DFT results

Crystal; Symmetry; Case; Theory; Remark; Result
(010) CdGe2O5 surface; P-1; 9.9 Å slab; DFT (r2SCAN); -; E_surf 1.37 J/m^2
(0001) Ag3Te surface; P6_3/mmc; 9.5 Å slab; DFT (LDA); -; WF 4.66 eV
(110) Ti3ZnAl2 surface; P4/mmm; 7.9 Å slab; DFT (LDA); -; average DOS within approximately ±0.2 eV of the Fermi level 1.156 states/eV per atom
WAs2; C2/m; Sc_W center, 1/12 substitution; DFT (r2SCAN); -; "a-axis lattice constant 9.141 angstrom; lattice constant b 3.364 angstrom; c lattice constant 7.718 angstrom; mean distance between the dopant and its 11 nearest neighbours 2.860 angstrom; per-atom volume change ΔV/V0 1.210 %"
Ir2Co4Ni; Imm2; -; PBEsol+DMFT; -; "largest long-lived d-shell local moment in the paramagnetic state 1.019 μB; largest instantaneous d-shell moment m_inst 1.690 μB; quasiparticle mass renormalisation 2.102"
(100) Y2ScIn2 surface; P4/mbm; 15.6 Å slab; DFT-PBEsol; -; theoretical VBM–CBM gap 0.00 eV
Fe5PtPdNi3; P4mm; -; DFT-PBEsol; -; "S-wave velocity of the polycrystalline material 3.119 km s⁻¹; θD from the mean sound velocity 454.4 K"
Sr2Rh4InAs3; P-4m2; neutral Rh vacancy (site 1 of 3), 30-atom cell; OFR2; -; average DOS within approximately ±0.4 eV of the Fermi level 0.573 states/eV per atom
(11-20) Ge3C surface; R-3m; 7.3 Å slab; DFT-PBEsol; -; E_surf 0.79 J/m^2
(11-20) HgAsP surface; R3m; 10.2 Å slab; mTASK; -; electron affinity χ 4.26 eV
Ti5S4; I4/m; -; PET-OMat-S (machine-learned potential); -; formation energy from the elements -1.29 eV/atom
Sb2CrS6; C2/m; 2D sheet, thickness 1 layer; PET-OMat-S (machine-learned potential); doubtful: it includes the strain energy of another functional's geometry; formation energy from the elements -0.29 eV/atom